At the PBE level, the HfSnO₄ (010) surface [Cmmm] (13.6 Å thick) shows an ionisation energy of 7.53 eV.
According to PBE, neutral antisite Si on the Ge sublattice (4-fold site) in Ge₃Si₃N₈ [R3̄m] (relative to the pure elements, supercell of 28 atoms) has a defect formation enthalpy ΔH_f of -1.73 eV.
According to HSE06@PBE, the NbN (110) surface [I4₁md] (7.2 Å thick) has an ionisation energy of 2.80 eV.
At the PBE level, substitutional N on the O site (next to 2 Mg and 4 Zn) in Mg₂ZnO₃ [I4/mmm] (doped with 6.67% nitrogen and biaxially strained by +0.75% in the (001) plane) (remark: doubtful) shows a net spin magnetization integrated over the cell of 0.986 μ_B.